DFT results

## Hf2MoWO10 (space group Pm)
PBEsol results
formation enthalpy: -2.60 eV atom⁻¹

## Sc2Sn5Ge (space group Amm2)
r2SCAN results
formation enthalpy: -0.23 eV atom⁻¹

## rhombohedral Al<sub>4</sub>NP<sub>3</sub> (space group R3m)
PBEsol results
formation enthalpy: -0.56 eV atom⁻¹

## Mo5Se8Te2 (space group Cm)
r²SCAN+D3(BJ) results
formation enthalpy: -0.65 eV atom⁻¹

## tetragonal Rb<sub>4</sub>IrO<sub>4</sub> (space group I4/m)
r2SCAN results
remark: not the ground state
formation enthalpy: -1.34 eV atom⁻¹

## cubic ZrV<sub>2</sub>O<sub>7</sub> (space group Pa-3)
HSE06 results
formation enthalpy: -2.81 eV atom⁻¹

## Sc4InAl (space group P-6m2)
HSE06 results
remark: doubtful: it includes the strain energy of another functional's geometry
formation enthalpy: -0.42 eV atom⁻¹

## cubic Ti<sub>5</sub>Cu<sub>3</sub> (space group Im-3m)
r²SCAN+rVV10 results
formation enthalpy: 0.03 eV atom⁻¹

## triclinic NbSeSI<sub>2</sub> (space group P-1)
rVV10 results
formation enthalpy: -0.83 eV atom⁻¹

## Co2SnGe (space group P21/c)
MS-B86bl results
remark: doubtful: it includes the strain energy of another functional's geometry
formation enthalpy: -0.14 eV atom⁻¹

## rhombohedral Ta<sub>3</sub>V<sub>3</sub>Nb (space group R-3)
PBEsol results
formation enthalpy: 0.04 eV atom⁻¹

## hexagonal ordered InSe<sub>0.5</sub>S<sub>0.5</sub> (space group P6<sub>3</sub>mc)
rVV10 results
formation enthalpy: -0.54 eV atom⁻¹

## MgZrSb (space group I4/mmm)
PET-OMat-S (machine-learned potential) results
formation enthalpy: -0.50 eV atom⁻¹

## rhombohedral MgCu<sub>2</sub>Se<sub>2</sub> (space group R-3m)
rev-vdW-DF2 results
remark: doubtful: it includes the strain energy of another functional's geometry
formation enthalpy: -0.46 eV atom⁻¹

## Mo2Si (space group P-31m)
r2SCAN results
formation enthalpy: 0.28 eV atom⁻¹

## tetragonal CaRhGa<sub>3</sub> (space group I4mm)
HSE06 results
remark: doubtful: it includes the strain energy of another functional's geometry
formation enthalpy: -0.61 eV atom⁻¹